First-principles data

- copper (#225), randomly placed Hf atoms on Cu sites, c = 2.9/100 per lattice site: DFT-PBEsol Fermi-level DOS per atom 0.33 states/(eV atom)
- elemental tantalum (#229), randomly placed Pd atoms on Ta sites, c = 12.0/100 per lattice site: LDA on PBEsol geometries Fermi-level DOS per atom 0.94 states/(eV atom)